Computed values

monoclinic RuNF2 [No. 9]; r2SCAN+rVV10; mass per unit volume 5.32 g/cc; E_compound − E_competing phases 105 meV per atom; cohesive energy 4.47 eV per atom; total DOS at the Fermi energy 0.22 per eV per atom
monoclinic ZnGaPO [No. 4], no spin; r2SCAN+rVV10; calculated band gap 0.06 eV
orthorhombic Al2RuO6 [No. 62]; r2SCAN meta-GGA; formation energy -2.11 eV per atom
Pt4CuSb3 [C2/m]; r2SCAN+rVV10; average volume per atom 18.8 Å3/atom
cubic Sr8ON4 [No. 216]; HSE06 hybrid DFT; calculated direct gap E_g^dir 1.03 eV
monoclinic CaGaSb2 [No. 11]; r2SCAN meta-GGA; mass per unit volume 5.43 g/cc; E_compound − E_competing phases 152 meV per atom; cohesive energy 3.02 eV per atom; total DOS at the Fermi energy 0.34 per eV per atom
orthorhombic TiCrB3 [No. 63]; r2SCAN meta-GGA; mass per unit volume 5.14 g/cc; E_compound − E_competing phases 48 meV per atom; cohesive energy 6.14 eV per atom; total DOS at the Fermi energy 0.46 per eV per atom
Ti2Mo3Al5 [Pmmm]; r2SCAN meta-GGA; maximum local moment m_max 0.55 μB; saturation magnetic polarisation J_s 0.00 T; magnitude of the spin polarisation P at the Fermi energy 0.00 %; energy of the lowest non-ferromagnetic order relative to the ferromagnetic state -18 meV per magnetic atom
monoclinic CeTiGe2 [No. 14]; r2SCAN meta-GGA (remark: the magnetic order is undecided); maximum local moment m_max 0.89 μB; saturation magnetic polarisation J_s 0.00 T; magnitude of the spin polarisation P at the Fermi energy 0.00 %; energy of the lowest non-ferromagnetic order relative to the ferromagnetic state -2 meV per magnetic atom
rhombohedral BiNi2TiO6 [No. 148]; r2SCAN+U+rVV10; formation energy -1.77 eV per atom
cubic MnIrBe2 [No. 225]; r2SCAN meta-GGA; formation energy -0.54 eV per atom
orthorhombic LaAu2InO4 [No. 63]; r2SCAN meta-GGA; mass per unit volume 8.80 g/cc; E_compound − E_competing phases 126 meV per atom; cohesive energy 4.78 eV per atom
tetragonal K4RuO4 [No. 87]; r2SCAN meta-GGA; average volume per atom 18.8 Å3/atom
LiAg2VO4 [Pmn21]; r2SCAN meta-GGA; mass per unit volume 5.31 g/cc; E_compound − E_competing phases 24 meV per atom; cohesive energy 4.59 eV per atom
hexagonal Ca3SiO5 [No. 186]; r2SCAN meta-GGA; formation energy -3.27 eV per atom [experiment: Ca3SiO5 (phase not stated): formation enthalpy -2881 kJ/mol (298 K)]
tetragonal Li4CoFeS4 [No. 111]; r2SCAN meta-GGA; bulk modulus B 56 GPa